First-principles data

At the r²SCAN level, Pd₃FeAs₂ [C2/m, #12] shows a mean Bader charge on iron atoms of 0.45 e, a mean Bader charge on palladium atoms of -0.06 e and a mean Bader charge on arsenic atoms of -0.13 e.
According to r²SCAN, IrNbTa₂ [P4₂/mmc, #131] has a mean Bader charge on tantalum atoms of 0.75 e, a mean Bader charge on niobium atoms of 0.81 e and a mean Bader charge on iridium atoms of -2.31 e.
At the r²SCAN level, LaPd4CuGa2 [R-3m] shows a mean Bader charge on lanthanum atoms of 1.54 e, a mean Bader charge on palladium atoms of -0.67 e, a mean Bader charge on copper atoms of 0.22 e and a mean Bader charge on gallium atoms of 0.45 e.
According to r²SCAN, Pd₂CaP₂ [I4/mmm, #139] has a mean Bader charge on calcium atoms of 1.43 e, a mean Bader charge on palladium atoms of -0.25 e and a mean Bader charge on phosphorus atoms of -0.47 e.
At the r²SCAN level, Y₃NaF₁₀ [Fm-3m, #225] shows a mean Bader charge on sodium atoms of 0.95 e, a mean Bader charge on yttrium atoms of 2.41 e and a mean Bader charge on fluorine atoms of -0.82 e.
At the r²SCAN level, CaTiAs2 [R-3m] shows a mean Bader charge on calcium atoms of 1.39 e, a mean Bader charge on titanium atoms of 1.57 e and a mean Bader charge on arsenic atoms of -1.48 e.
According to r²SCAN, Sn₂BaF₁₀ [C2/c, #15] has a mean Bader charge on barium atoms of 1.80 e, a mean Bader charge on tin atoms of 2.84 e and a mean Bader charge on fluorine atoms of -0.75 e.
At the r2SCAN+rVV10 level, Y₄Se₂S [R-3m, #166] shows a mean Bader charge on yttrium atoms of 1.23 e, a mean Bader charge on selenium atoms of -1.58 e and a mean Bader charge on sulfur atoms of -1.78 e.
According to r²SCAN, IrK₂Cs₃O₆ [C2/m, #12] has a mean Bader charge on cesium atoms of 0.83 e, a mean Bader charge on potassium atoms of 0.84 e, a mean Bader charge on iridium atoms of 2.37 e and a mean Bader charge on oxygen atoms of -1.09 e.
At the r2SCAN+rVV10 level, SrTeSe₃ [Pnma, #62] shows a mean Bader charge on strontium atoms of 1.57 e, a mean Bader charge on tellurium atoms of 0.79 e and a mean Bader charge on selenium atoms of -0.79 e.
According to r²SCAN, CsCl-type LaHg [Pm-3m] has a mean Bader charge on lanthanum atoms of 1.30 e and a mean Bader charge on mercury atoms of -1.30 e.
At the r²SCAN level, AlCr₂ [I4/mmm, #139] shows a mean Bader charge on chromium atoms of -0.22 e and a mean Bader charge on aluminum atoms of 0.44 e.